Computed values

crystal & space group & case & theory & remark & result \\
\hline
zinc-blende GeSi & - & Ga on the Si site, modeled as ordered, q = -1 defects at 1E20/cm³, no phonon scattering by electrons or holes & HSE06 (partly with r²SCAN force constants) + T-matrix and Boltzmann transport & the same calculation in r2SCAN missed its lab check on dopants that give free carriers; the real, disordered material conducts heat much less well & average defect scattering rate of 0.5 THz phonons from mass contrast alone 0.0032 ns⁻¹; average defect scattering rate of 1 THz phonons from mass contrast alone 0.057 ns⁻¹; average defect scattering rate of 1.5 THz phonons from mass contrast alone 0.36 ns⁻¹; average defect scattering rate of 2 THz phonons from mass contrast alone 1.9 ns⁻¹; average defect scattering rate of 3 THz phonons from mass contrast alone 20 ns⁻¹; average defect scattering rate of 4 THz phonons from mass contrast alone 10 ns⁻¹ \\
aluminium antimonide & - & As on the Al site, charge state 0, 1×10²⁰ defects per cm³ & HSE06 (partly with r²SCAN force constants) + T-matrix and Boltzmann transport & the same calculation in r2SCAN missed its lab check; from a small supercell, whose images affect the defect strongly & average defect scattering rate of 0.5 THz phonons from mass contrast alone 0.010 ns⁻¹; average defect scattering rate of 1 THz phonons from mass contrast alone 0.23 ns⁻¹; average defect scattering rate of 1.5 THz phonons from mass contrast alone 3.2 ns⁻¹; average defect scattering rate of 2 THz phonons from mass contrast alone 13 ns⁻¹; average defect scattering rate of 3 THz phonons from mass contrast alone 7.8 ns⁻¹ \\
cubic boron monophosphide & - & Cr on the B site, defect charge +1, spin moment 2 μ$_B$, concentration 1·10²⁰ cm⁻³, neglecting scattering by free electrons and holes & PBEsol (partly with r²SCAN force constants) + T-matrix and Boltzmann transport & the same calculation in r2SCAN missed its lab check on dopants that give free carriers; leaves out scattering by the defect's spin or reorientation; from a small supercell, whose images affect the defect strongly & average defect scattering rate of 1.5 THz phonons from mass contrast alone 0.072 ns⁻¹; average defect scattering rate of 2 THz phonons from mass contrast alone 0.25 ns⁻¹; average defect scattering rate of 3 THz phonons from mass contrast alone 1.7 ns⁻¹; average defect scattering rate of 4 THz phonons from mass contrast alone 8.3 ns⁻¹; average defect scattering rate of 6 THz phonons from mass contrast alone 130 ns⁻¹; average defect scattering rate of 8 THz phonons from mass contrast alone 69 ns⁻¹ \\
gallium monoarsenide & - & Li on the Ga site, net charge -2 per defect, number density 1 x 10^20/cm^3, scattering by free charge carriers excluded & HSE06 (partly with r²SCAN force constants) + T-matrix and Boltzmann transport & the same calculation in r2SCAN missed its lab check on dopants that give free carriers; the change in the bonds probably reaches beyond the atoms calculated; from a small supercell, whose images affect the defect strongly & average defect scattering rate of 0.5 THz phonons from mass contrast alone 0.0082 ns⁻¹; average defect scattering rate of 1 THz phonons from mass contrast alone 0.14 ns⁻¹; average defect scattering rate of 1.5 THz phonons from mass contrast alone 0.84 ns⁻¹; average defect scattering rate of 2 THz phonons from mass contrast alone 4.4 ns⁻¹; average defect scattering rate of 3 THz phonons from mass contrast alone 39 ns⁻¹; average defect scattering rate of 4 THz phonons from mass contrast alone 20 ns⁻¹ \\
aluminium arsenide & - & S on the As site, net charge +1 per defect, number density 1 x 10^20/cm^3, scattering by free charge carriers excluded & r²SCAN + T-matrix and Boltzmann transport & this method missed its lab check on dopants that give free carriers & average defect scattering rate of 0.5 THz phonons from mass contrast alone 0.0050 ns⁻¹; average defect scattering rate of 1 THz phonons from mass contrast alone 0.084 ns⁻¹; average defect scattering rate of 1.5 THz phonons from mass contrast alone 0.46 ns⁻¹; average defect scattering rate of 2 THz phonons from mass contrast alone 1.7 ns⁻¹; average defect scattering rate of 3 THz phonons from mass contrast alone 14 ns⁻¹; average defect scattering rate of 4 THz phonons from mass contrast alone 39 ns⁻¹ \\
wurtzite ZnO & P63mc & Au on Zn's site, charge -1, Au relaxed off the site, no free-carrier scattering, 1e20 defects/cm³ & r²SCAN + T-matrix and Boltzmann transport & this method missed its lab check on dopants that give free carriers & average defect scattering rate of 1.5 THz phonons from mass contrast alone 10 ns⁻¹; average defect scattering rate of 2 THz phonons from mass contrast alone 85 ns⁻¹; average defect scattering rate of 3 THz phonons from mass contrast alone 29 ns⁻¹; average defect scattering rate of 4 THz phonons from mass contrast alone 26 ns⁻¹ \\
IGZO & No. 160 & Sb on the In site, modeled as ordered, q = +2 defects at 1E20/cm³, no phonon scattering by electrons or holes & PBEsol (partly with r²SCAN force constants) + T-matrix and Boltzmann transport & the same calculation in r2SCAN missed its lab check on dopants that give free carriers; the real, disordered material conducts heat much less well & average defect scattering rate of 0.5 THz phonons from mass contrast alone 6.1e-05 ns⁻¹; average defect scattering rate of 1 THz phonons from mass contrast alone 0.00099 ns⁻¹; average defect scattering rate of 1.5 THz phonons from mass contrast alone 0.0062 ns⁻¹; average defect scattering rate of 2 THz phonons from mass contrast alone 0.023 ns⁻¹; average defect scattering rate of 3 THz phonons from mass contrast alone 0.59 ns⁻¹; average defect scattering rate of 4 THz phonons from mass contrast alone 0.48 ns⁻¹ \\
carbon & No. 227 & substitutional Cl, q = +2, 1 unpaired spin, defect density 1e20 cm⁻³, without phonon-carrier scattering & r²SCAN + T-matrix and Boltzmann transport & this method missed its lab check on dopants that give free carriers; leaves out scattering by the defect's spin or reorientation & average defect scattering rate of 4 THz phonons from mass contrast alone 0.18 ns⁻¹; average defect scattering rate of 6 THz phonons from mass contrast alone 1.1 ns⁻¹; average defect scattering rate of 8 THz phonons from mass contrast alone 5.0 ns⁻¹; average defect scattering rate of 12 THz phonons from mass contrast alone 82 ns⁻¹; average defect scattering rate of 16 THz phonons from mass contrast alone 140 ns⁻¹; average defect scattering rate of 24 THz phonons from mass contrast alone 68 ns⁻¹ \\
β-gallium sesquioxide & No. 12 & Zr on the Ga site, octahedral Ga position, defect charge +1, N$_{defect}$ = 1 x 10^20 cm^-3, carrier scattering of phonons omitted & HSE06 (partly with r²SCAN force constants) + T-matrix and Boltzmann transport & the same calculation in r2SCAN missed its lab check on dopants that give free carriers; the longest shear waves are probably too slow & average defect scattering rate of 1 THz phonons from mass contrast alone 0.0078 ns⁻¹ \\
alpha-Al2O3 & R-3c & Ag on Al's site, charge -2, Ag relaxed off the site, no free-carrier scattering, 1e20 defects/cm³ & PBEsol (partly with r²SCAN force constants) + T-matrix and Boltzmann transport & the same calculation in r2SCAN missed its lab check on dopants that give free carriers & average defect scattering rate of 2 THz phonons from mass contrast alone 0.97 ns⁻¹; average defect scattering rate of 3 THz phonons from mass contrast alone 8.4 ns⁻¹; average defect scattering rate of 4 THz phonons from mass contrast alone 71 ns⁻¹; average defect scattering rate of 6 THz phonons from mass contrast alone 140 ns⁻¹; average defect scattering rate of 8 THz phonons from mass contrast alone 73 ns⁻¹; average defect scattering rate of 12 THz phonons from mass contrast alone 38 ns⁻¹ \\
elemental silicon & - & substitutional Sc, 1×10²⁰ cm⁻³ defects in the +1 charge state, Sc displaced from the lattice site on relaxation, without phonon–carrier scattering & r²SCAN + T-matrix and Boltzmann transport & this method missed its lab check on dopants that give free carriers; rough, as its electronic state depends on the k-points; rough, as an atom is too loosely held to be harmonic; sensitive to a small gap between the defect's levels & average defect scattering rate of 1 THz phonons from mass contrast alone 0.0098 ns⁻¹; average defect scattering rate of 1.5 THz phonons from mass contrast alone 0.055 ns⁻¹; average defect scattering rate of 2 THz phonons from mass contrast alone 0.21 ns⁻¹; average defect scattering rate of 3 THz phonons from mass contrast alone 2.2 ns⁻¹; average defect scattering rate of 4 THz phonons from mass contrast alone 15 ns⁻¹; average defect scattering rate of 6 THz phonons from mass contrast alone 12 ns⁻¹ \\
zinc-blende carborundum & - & Ti on the Si site, charge state 0, 1×10²⁰ defects per cm³ & PBEsol (partly with r²SCAN force constants) + T-matrix and Boltzmann transport & the same calculation in r2SCAN missed its lab check; from a small supercell, whose images affect the defect strongly & average defect scattering rate of 2 THz phonons from mass contrast alone 0.040 ns⁻¹; average defect scattering rate of 3 THz phonons from mass contrast alone 0.24 ns⁻¹; average defect scattering rate of 4 THz phonons from mass contrast alone 0.97 ns⁻¹; average defect scattering rate of 6 THz phonons from mass contrast alone 11 ns⁻¹; average defect scattering rate of 8 THz phonons from mass contrast alone 53 ns⁻¹; average defect scattering rate of 12 THz phonons from mass contrast alone 28 ns⁻¹ \\